Computed values

DFT-r2SCAN gives Pd3NiSi2Ge2 in Pm an average nearest-neighbor distance around Ge (CN = 6) of 2.509 Å and an average nearest-neighbor distance around Si (CN = 6) of 2.507 Å.
rVV10 predicts that a neutral vacant fluorine site (Va_F) in MnS2O6F2 in P-3 (33-atom supercell) (remark: doubtful: the result may have an error that comes from the set-up or the analysis) has a maximum site-projected spin moment of 4.023 μ_B.
MACE-MPA-0 (machine-learned potential) gives Zn12Mn in Im-3 a bulk modulus B0 of 67 GPa.
DFT-r2SCAN gives the (11-20) facet of SrBaNCl in R3m (d_slab = 3.9 Å) a surface energy γ of 0.4 J/m².
SevenNet-l3i5 (machine-learned potential) gives CuAgCs2BrCl5 in Fmm2 a cell volume per atom of 30 Å3/atom.
HSE12 predicts that a sheet of O3-NiO2 (4L) has an ionisation energy of 10.0 eV.
DFT (LDA) predicts that the (010) facet of YLa5As6 in C2/m (d_slab = 12.8 Å) has a D(E) averaged from about 0.2 eV below to about 0.2 eV above EF of 0.209 states/eV per atom.
DFT-HSE06 gives ordered Al1.5In0.5O3 in C2/m (remark: doubtful: the cell and its end members may not have kept one structure) a mixing enthalpy with respect to P63/mmc Al2O3 and P63/mmc In2O3 of 93.18 meV atom⁻¹.
PBEsol+DMFT predicts that Ti substituting for Sc in ScRhZn4 in F-43m (1 in 4) has a largest long-lived d-shell local moment in the paramagnetic state of 0.969 μ_B and a highest instantaneous on-site magnetic moment of the d electrons of 1.866 μ_B.
SevenNet-l3i5 (machine-learned potential) gives W substituting for Ti in TiMo2Si2C5 in R3m (1 in 4) a substitutional energy of 1.1 eV.
DFT-PBEsol gives chlorine substituting for tellurium (Cl_Te) in Sc3Sb2Te in P63/mmc (1 in every 6 substituted) a D(E) averaged from about 0.4 eV below to about 0.4 eV above EF of 0.448 states/eV per atom.
MACE-MPA-0 (machine-learned potential) predicts that Ta2Zr4C5 in C2/m has a G_VRH of 148.1 GPa, a Hill-averaged Young's modulus of 366.2 GPa, a νH of 0.236, a longitudinal sound speed in the polycrystalline material of 6.964 km/s, an isotropic aggregate VS of 4.092 km/s and a Debye temperature (elastic) of 568.1 K.
DFT (LDA) gives the (111) facet of SnCu3 in Pm-3m (d_slab = 6.6 Å) (remark: doubtful: it includes the strain energy of another functional's geometry) a surface energy γ of 1.0 J/m².
SCAN+rVV10 predicts that Zn5Au2Rh in Fmmm has a calculated band gap Eg of 0.0 eV.
DFT-PBEsol predicts that AlCu2Pd in F-43m (remark: without LO-TO splitting) has an ω_max(Γ) of 283 cm^-1.
SevenNet-0+D3(BJ) (machine-learned potential) predicts that a neutral hydrogen interstitial (H_i) in RbHS in Cmcm (24-atom supercell, elemental reference states) has an energy of formation of 1.0 eV.
DFT-PBEsol gives a (100) film of RhRuTaGe (thickness ≈ 8 Å, Ir substituted for the outermost Rh) an average nearest-neighbor distance of 2.570 Å, a thickness between the outermost atoms of 6.412 Å and a substituent–host nearest-neighbor distance in the film of 2.578 Å.
DFT-HSE06 predicts that the (10-11) facet of MnGe in P6/mmm (d_slab = 10.8 Å) (remark: doubtful: it includes the strain energy of another functional's geometry) has a surface energy γ of 1.0 J/m².
r²SCAN-L predicts that indium substituting for silver (In_Ag) (next to 5 Ag and 5 Sc) in Ag3AuSc2 in P4mm (1 in every 12 substituted) has a D(E) averaged from about 0.4 eV below to about 0.4 eV above EF of 0.355 states/eV per atom.
PET-OMAD-S (machine-learned potential) gives Sc5PSe4 in I4/m a cell volume per atom of 19 Å3/atom.
DFT-HSE06 predicts that CdPd2 in P-1 has a D(E) averaged from about 0.4 eV below to about 0.4 eV above EF of 0.251 states/eV per atom.
DFT-r2SCAN gives Mo substituting for Mg in wurtzite MgTe in P63mc (1 in 24) an a of 4.593 Å, a unit-cell parameter c of 7.400 Å, a ⟨d⟩ from the doped site to its 4 NNs of 2.811 Å and a relative change in mean atomic volume of -0.027 %.
optB88-vdW predicts that the (11-20) facet of Sc2BaS3 in P-3m1 (d_slab = 9.5 Å) has a surface energy γ of 0.9 J/m².
DFT-r2SCAN gives neutral nickel on the gallium site (Ni_Ga) (4-fold site) in Ga3InNi4La2 in P-4m2 (30-atom supercell) a mean outward displacement of first-shell atoms from the defect site of 0.002 Å and a largest host-atom relaxation distance of 0.146 Å.
r²SCAN+D3(BJ) gives TiSn4S5Se5 in Cm an a of 32.13 Å, a b-axis lattice constant of 3.702 Å, a unit-cell parameter c of 6.074 Å, a mass density of 4.955 g/cm³, an average nearest-neighbor distance of 2.567 Å and a β (conventional cell) of 90.46 deg.
DFT (LDA) predicts that Al6NiIrRu4 in P4mm has a D(E) averaged from about 0.4 eV below to about 0.4 eV above EF of 0.537 states/eV per atom.
DFT-PBEsol predicts that a (010) film of MoW2Ta (~11 Å thick, indexed on the ordered crystal's axes) has a vacuum work function of 4.8 eV.
DFT-r2SCAN predicts that HfFe2F8 in I-42m has a net spin moment of 0.7 Bohr magnetons per atom.
DFT-HSE06 predicts that a neutral vacant molybdenum site (Va_Mo) (site 1 of 4) in Mo5V3N8 in P2/m (32-atom supercell, elemental reference states) (remark: doubtful: it includes the strain energy of another functional's geometry) has an energy of formation of 3.3 eV.
PBEsol+D3 predicts that a sheet of LaH2I in P-3m1 (2L) has an electron affinity (EA) of 3.8 eV.
r²SCAN+rVV10 gives the (010) facet of Au2NiLa2 in C2/m (d_slab = 8.0 Å) a vacuum work function of 3.3 eV.
DFT (LDA) predicts that the (100) facet of InCoTi2 in C2/m (d_slab = 18.5 Å) has a D(E) averaged from about 0.2 eV below to about 0.2 eV above EF of 0.881 states/eV per atom.